First-principles data

a-SiO$_2$ slab with 4.1 surface OH per nm², reaction O-[C4H12NSi]* + MoOCl4 → O-MoCl4(O[C4H12NSi])* at a full inhibitor layer of bis(dimethylamino)dimethylsilane (bound by SiMe2(NMe2)2 + H* → SiC4H12N* + C2H7N; 2.1 per nm²), less one molecule per cell,, 1.45 nm² supercell, gas pressure 10 Pa; transition-state theory on HSE06-D3(BJ)//r2SCAN+rVV10 (remark: not checked against measurements; its electronic state is in doubt; one patch of a glass that a learned potential made; the adsorbed precursor is ionized, so this holds only at about one per cell; the product can fall back, so it assumes a further step that takes 1 s; the reference layer relaxed to a lower form; the slab has a lower form; with estimated vibrations); log10(net TOF / s⁻¹) at 250 °C, without competing reactions -17.9; log10(net TOF / s⁻¹) at 400 °C, without competing reactions -15.0; log10(net TOF / s⁻¹) at 550 °C, without competing reactions -14.6
amorphous Si$_3$N$_4$ with surface densities of 4.3 NH$_2$ and 4.3 NH per nm², reaction N-H* + Ru(tmm)(CO)3 → N-Ru(CO)3(tmm·H)* (Ru(tmm)(CO)3 = tricarbonyl(trimethylenemethane)ruthenium) at a full inhibitor layer of benzoic acid (bound by PhCOOH + NH2* → C7H5O2* + NH3; 4.3 per nm²), less one molecule per cell,, 1.16 nm² supercell, gas pressure 10 Pa; transition-state theory on r2SCAN+rVV10 (remark: not checked against measurements; from a constrained structure, not a true saddle; its edge-sharing tetrahedra may be unusually reactive; one patch of a glass that a learned potential made; the product can fall back, so it assumes a further step that takes 1 s; the slab has a lower form; the true top may be higher; with estimated vibrations); log10(net TOF / s⁻¹) at 150 °C, without competing reactions -33.7; log10(net TOF / s⁻¹) at 250 °C, without competing reactions -29.9; log10(net TOF / s⁻¹) at 350 °C, without competing reactions -27.2
bare amorphous Al$_2$O$_3$ surface, reaction O-[C4H12NSi]* + MoO2Cl2 → O-MoOCl2(O[C4H12NSi])* at a full inhibitor layer of (dimethylamino)trimethylsilane (bound by SiMe3(NMe2) → SiC4H12N* + CH3*; 0.9 per nm²), 1.11 nm² supercell, gas pressure 10 Pa; transition-state theory on optB88-vdW//r2SCAN+rVV10 (remark: not checked against measurements; an unconfirmed saddle; one patch of a glass that a learned potential made; the product can fall back, so it assumes a further step that takes 1 s; with estimated vibrations); log10(net TOF / s⁻¹) at 250 °C, without competing reactions -13.7; log10(net TOF / s⁻¹) at 400 °C, without competing reactions -9.8; log10(net TOF / s⁻¹) at 550 °C, without competing reactions -10.0
clean ruthenium (0001) surface, reaction [C3H9OSi]* + Hf(NMe2)4 → NMe2* + [C3H9OSi]Hf(NMe2)3* (Hf(NMe2)4 = tetrakis(dimethylamido)hafnium) at a full inhibitor layer of methoxytrimethylsilane (bound by SiMe3(OMe) → SiC4H11O* + ½ H2; 2.5 per nm²), less one molecule per cell,, 1.57 nm² supercell, gas pressure 10 Pa; transition-state theory on optB88-vdW//r2SCAN+rVV10 (remark: not checked against measurements; from a constrained structure, not a true saddle; the product can fall back, so it assumes a further step that takes 1 s; with estimated vibrations); log10(net TOF / s⁻¹) at 150 °C, without competing reactions -9.8; log10(net TOF / s⁻¹) at 250 °C, without competing reactions -11.8; log10(net TOF / s⁻¹) at 350 °C, without competing reactions -13.1